{"formula": "CoGaB2O6", "sg": "R-3", "case": "spins alternating (10-10) planes", "xc": "SOGGA11", "net moment [μB/atom]": 0.00}
{"formula": "ZrFe₂Sn", "sg": "Fm3̄m, no. 225", "case": "on the lattice of ZrRu2Sn", "xc": "r2SCAN+SOC", "net moment [μB/atom]": 1.07}
{"formula": "AcCuF₆", "sg": "R3̄m, no. 166", "xc": "DFT (r2SCAN)", "remark": "not the ground state", "net moment [μB/atom]": 0.25}
{"formula": "VMnCoPd", "sg": "Pmmm, no. 47", "case": "on the lattice of VMnCoNi", "xc": "mBEEF", "remark": "doubtful", "net moment [μB/atom]": 0.65}
{"formula": "MnAu9Cu2", "sg": "P4/mmm", "case": "at 10 GPa", "xc": "DFT (PBEsol)", "net moment [μB/atom]": 0.36}
{"formula": "Na₃CrBr₆", "sg": "P3̄1c, no. 163", "case": "on the lattice of Na3CrCl6", "xc": "PBE0", "net moment [μB/atom]": 0.30}
{"formula": "Mo₃VTe₈", "sg": "Pmm2, no. 25", "xc": "DFT (r2SCAN)", "net moment [μB/atom]": 0.07}
{"formula": "CsOsBr₆", "sg": "R3̄m, no. 166", "xc": "BLYP", "net moment [μB/atom]": 0.38}
{"formula": "Rh₄Co₅Ni", "sg": "P6̄m2, no. 187", "case": "+2% uniaxial strain along [11-20]", "xc": "DFT (PBEsol)", "net moment [μB/atom]": 1.01}
{"formula": "LaIrSbO₆", "sg": "P312, no. 149", "xc": "LDA (VWN)", "net moment [μB/atom]": 0.10}
{"formula": "C₄H₁₄Br₂CoN₂O₆", "sg": "P2₁/c, no. 14", "xc": "DFT (PBEsol)", "net moment [μB/atom]": 0.10}
{"formula": "cubic PuAl₃", "case": "+4.5% biaxial strain in the (001) plane, other dimensions held", "xc": "DFT (r2SCAN)", "net moment [μB/atom]": 0.00}
{"formula": "CsVCl3", "sg": "P63/mmc", "case": "+1.5% biaxial strain in the (0001) plane, other dimensions held", "xc": "DFT (r2SCAN)", "remark": "doubtful: the run may have ended in a false, metastable or unconverged electronic or spin state", "net moment [μB/atom]": 0.45}
{"formula": "Fe₆Si", "sg": "R3̄m, no. 166", "case": "spins ferromagnetic", "xc": "DFT (PBEsol)", "net moment [μB/atom]": 1.67}
{"formula": "BaCaMn₄As₄", "sg": "Pm, no. 6", "case": "+2% biaxial strain in the (001) plane", "xc": "WC", "net moment [μB/atom]": 0.02}
{"formula": "CoFe", "sg": "P3̄m1, no. 164", "xc": "PBEsol+SOC", "net moment [μB/atom]": 2.16, "experimental value": "CoFe (CsCl type (B2), Pm-3m): saturation moment per atom 2.35 μB (atomically ordered)"}
{"formula": "CrSCl", "sg": "P3m1, no. 156", "xc": "hybrid DFT (HSE06)", "net moment [μB/atom]": 1.00}
{"formula": "CoPt₅", "sg": "P4/mmm, no. 123", "xc": "DFT-LDA", "net moment [μB/atom]": 0.43}
{"formula": "Hf₂MnS₄", "sg": "C2/m, no. 12", "xc": "DFT (r2SCAN)", "net moment [μB/atom]": 0.58}
{"formula": "MnAl₆Sn₂", "sg": "P6̄2m, no. 189", "xc": "DFT-LDA", "net moment [μB/atom]": 0.04}
{"formula": "Cd2Ru3O8", "sg": "C2/m", "xc": "DFT (r2SCAN)", "net moment [μB/atom]": 0.31}
{"formula": "CsEuTe2", "sg": "P63/mmc", "case": "+2.4% uniaxial strain along [0001]", "xc": "PBEsol+SOC", "net moment [μB/atom]": 1.55}
{"formula": "V₂FeC₂", "sg": "Cmc2₁, no. 36", "xc": "DFT-LDA", "net moment [μB/atom]": 0.19}
{"formula": "La₆IrO₁₂", "sg": "R3̄, no. 148", "xc": "EV93", "net moment [μB/atom]": 0.16}